First-principles data

| Formula | Space group | Case | Method | Tc from the isotropic Eliashberg equations using r2SCAN with any SOC correction applied [K] |
|---|---|---|---|---|
| Li2BaMg10 intermetallic | Fmmm | - | isotropic Eliashberg theory in r2SCAN | 0.2 |
| scandium niobium boride (ScNbB3) | Cmcm | - | isotropic Eliashberg theory in r2SCAN | 0.1 |
| Ti4Co7Si6 | Im-3m | - | isotropic Eliashberg theory in r2SCAN | 0.0 |
| ruthenium boride (Ru2B3) | P6_3/mmc | - | isotropic Eliashberg theory in r2SCAN | 0.0 |
| yttrium aluminum nitride (Y6Al2N) | Fm-3m | - | isotropic Eliashberg theory in r2SCAN | 4.5 |
| CrB-type YSi | - | - | isotropic Eliashberg theory in r2SCAN | 0.0 |
| YNi4In6 | I-42m | - | isotropic Eliashberg theory in r2SCAN | 0.0 |
| MnP-type NiSi | Pnma | - | isotropic Eliashberg theory in r2SCAN | 0.0 |
| Dy3CS2 | C2/m | spin-orbit: if heavy | isotropic Eliashberg theory in r2SCAN | 0.0 |
| Tb2Mg3Ni2 intermetallic | Cmmm | - | isotropic Eliashberg theory in r2SCAN | 0.3 |
| Sc3GeSe2 | Immm | - | isotropic Eliashberg theory in r2SCAN | 0.0 |
| Mg7In5 intermetallic | C2/m | - | isotropic Eliashberg theory in r2SCAN | 1.0 |
| Zr3C2S | P63/mmc | - | isotropic Eliashberg theory in r2SCAN | 0.0 |
| lithium scandium sulfide (LiSc3S4) | Cmmm | - | isotropic Eliashberg theory in r2SCAN | 0.5 |
| Sc3SiSe2 | Immm | spin-orbit: if heavy | isotropic Eliashberg theory in r2SCAN | 0.0 |
| NiZnAl4 intermetallic | P4/mmm | spin-orbit: if heavy | isotropic Eliashberg theory in r2SCAN | 0.0 |